Simulation summary

Calculations on Ta2GeC (space group P63/mmc) with r²SCAN yield an electrons per atom (filled shells, Ta 5d) of 3.9, a band centre from the Fermi level (filled shells, Ta 5d) of -3.76 eV, an electrons per atom (filled shells, Ge 4s) of 1.4, a band centre from the Fermi level (filled shells, Ge 4s) of -9.33 eV, an electrons per atom (filled shells, Ge 4p) of 2.9 and a band centre from the Fermi level (filled shells, Ge 4p) of -3.55 eV.
With r2SCAN+rVV10, we obtain for C16H15N5O (space group P-1) a mean Bader charge (C) of 0.21 e, a mean Bader charge (H) of 0.07 e, a mean Bader charge (O) of -1.25 e and a mean Bader charge (N) of -0.65 e.
With r2SCAN+rVV10, we obtain for C10H11ClN3O4P (space group P-1) an electron mass (at 2° from a) of 2.0 m_e.
With HSE, we obtain for C26H20N6O12 (space group P-1) a calculated band gap of 3.18 eV.
Calculations on intermetallic Ca2Mg3Ga (space group Cm) with r²SCAN yield a colour CIELAB (L*) of 86, a colour CIELAB (a*) of 5, a colour CIELAB (b*) of 0.00 and a colour CIELAB (C*) of 5.
With r2SCAN+rVV10, we obtain for PtLa6Se3S2 (space group C2/m) a field gradient Vzz (S) of 0.51 ×10²¹ V/m², a field gradient's asymmetry (S) of 0.05, a quadrupole coupling size (S) of 0.855 MHz and a highest NQR line (S) of 0.428 MHz.
Calculations on La2AuSn (space group P21/m) with r²SCAN yield an electrons per atom (filled shells, La 5d) of 2.1, a band centre from the Fermi level (filled shells, La 5d) of -2.00 eV, an electrons per atom (filled shells, La 4f) of 0.1, a band centre from the Fermi level (filled shells, La 4f) of -1.63 eV, an electrons per atom (filled shells, Au 5d) of 9.5 and a band centre from the Fermi level (filled shells, Au 5d) of -4.91 eV.
With r²SCAN, we obtain for intermetallic La2NiSn (space group Pnma) a states at the Fermi level of 0.48 per eV per atom.
With r2SCAN+rVV10, we obtain for RbTl5Br6 (space group C2/m) an electron mass (at 15° from c) of 0.39 m_e, an electron mass (along b) of 0.43 m_e and an electron mass (at 15° from the normal to the bc plane) of 0.47 m_e.
Calculations on recoil-free γ-ray resonance absorption by iridium-193 in Y2MnIr3P4 (yttrium manganese iridium phosphide) (space group P-4m2) with r²SCAN yield a mean isomer shift against Ir metal of 0.30 mm/s.
Calculations on YPd7Sn2 (space group I4/mmm) with r²SCAN yield a mean Bader charge (Y) of 1.75 e, a mean Bader charge (Pd) of -0.47 e and a mean Bader charge (Sn) of 0.76 e.
Calculations on intermetallic Ca3ScIn4 (space group P4/mmm) with r²SCAN yield an elastic constant (C11) of 60.1 GPa, an elastic constant (C12) of 34.9 GPa, an elastic constant (C13) of 37.8 GPa, an elastic constant (C33) of 55.6 GPa, an elastic constant (C44) of 44.2 GPa and an elastic constant (C66) of 44.4 GPa.
Calculations on intermetallic La2IrAl3 (space group R-3m) with r²SCAN yield a bulk modulus of 94 GPa.
With r²SCAN, we obtain for KNaBeF4 (space group P21/m) an electrons per atom (filled shells, K 3p) of 6.0, a band centre from the valence band top (filled shells, K 3p) of -9.25 eV, an electrons per atom (filled shells, F 2p) of 5.7 and a band centre from the valence band top (filled shells, F 2p) of -1.23 eV.
Calculations on Ag5Zn2F12 (silver zinc fluoride) (space group C2/m) with r²SCAN yield a volume of 14.0 Å³/atom.
With r²SCAN, we obtain for intermetallic Sr3Pd2Au9 (space group Immm) a plasma frequency of 4.04 eV, a rms Fermi velocity of 6.61 ×10⁵ m/s, a resistivity times mean free path of 21.1 ×10⁻¹⁶ Ω m², a lowest plasma frequency of 3.35 eV, a highest plasma frequency of 4.37 eV and a resistivity times mean free path along best axis of 17.5 ×10⁻¹⁶ Ω m².
Calculations on Hf6NiGe2 (hafnium nickel germanide) (space group P-62m) with r²SCAN yield a resistivity times mean free path along worst axis of 37.6 ×10⁻¹⁶ Ω m².
Calculations on Zr2CuN (space group Cmcm) with r²SCAN yield a mean Bader charge (Zr) of 1.53 e, a mean Bader charge (Cu) of -1.08 e and a mean Bader charge (N) of -1.98 e.
With r2SCAN+U, we obtain for Ca4MnF10 (calcium manganese fluoride) (space group R-3m) an elastic constant (C11) of 144 GPa, an elastic constant (C12) of 63.5 GPa, an elastic constant (C13) of 71.8 GPa, an elastic constant (C33) of 140 GPa, an elastic constant (C44) of 53.7 GPa and an elastic constant (C14) of 15.4 GPa.
With r2SCAN+rVV10, we obtain for NdYbSe3 (space group Cmcm) a resistivity times mean free path along worst axis of 364 ×10⁻¹⁶ Ω m².
With r²SCAN, we obtain for intermetallic ErMgSn (space group I4/mmm) a plasma frequency of 3.09 eV, a rms Fermi velocity of 5.38 ×10⁵ m/s, a resistivity times mean free path of 29.0 ×10⁻¹⁶ Ω m², a lowest plasma frequency of 2.15 eV, a highest plasma frequency of 3.46 eV and a resistivity times mean free path along best axis of 23.4 ×10⁻¹⁶ Ω m².
Calculations on CsRbZnF5 (cesium rubidium zinc fluoride) (space group Pmmm) with r2SCAN shifted to the HSE06 gap yield a refractive index at 589 nm (along a) of 1.43, a refractive index at 589 nm (along b) of 1.88 and a refractive index at 589 nm (along c) of 1.80.
Calculations on intermetallic Sc3Co2NiSn3 (space group P-62m) with r²SCAN yield a field gradient Vzz (Sn) of 13.2 ×10²¹ V/m² and a field gradient's asymmetry (Sn) of 0.81.
Calculations on Mg2Ir5GaB2 (magnesium iridium gallium boride) (space group P4/mbm) with r²SCAN yield an interband ε2 (0.5 eV) of 36, an interband ε2 (0.75 eV) of 37, an interband ε2 (1 eV) of 23, an interband ε2 (1.25 eV) of 14, an interband ε2 (1.5 eV) of 12 and an interband ε2 (2 eV) of 15.